[PBEsol on HSE06 geometries] baddeleyite-type HfO2, Ru_Hf defect, charge -3, spin 1/2, about C1 symmetry, nucleus: O with 3 Hf at 2.04 to 2.15 Å, 3.13 Å from the atom with the most spin (remark: this charge is never the stable one): isotropic part of the ¹⁷O hyperfine tensor = -10.0 MHz, anisotropic part b of the ¹⁷O hyperfine interaction (A∥ = a_iso + 2b) = -2.63 MHz, eQV_zz/h at the ¹⁷O nucleus = 0.69 MHz, integrated spin magnetization in the atom's Voronoi volume = 0.025 electrons
[HSE06 hybrid DFT] quartz (SiO2) (P3_221), N_O-As_Si pair, charge -1, spin 1/2, about C1 symmetry, nucleus: O with 2 Si at 1.60 to 1.61 Å, 4.4 Å from the atom with the most spin (remark: this charge is never the stable one): isotropic part of the ¹⁷O hyperfine tensor = -8.70 MHz, anisotropic part b of the ¹⁷O hyperfine interaction (A∥ = a_iso + 2b) = -0.95 MHz, eQV_zz/h at the ¹⁷O nucleus = -5.35 MHz, EFG asymmetry parameter η = 0.18, integrated spin magnetization in the atom's Voronoi volume = 0.006 electrons, local s-channel spin population (PAW-sphere projection) = 0.001 electrons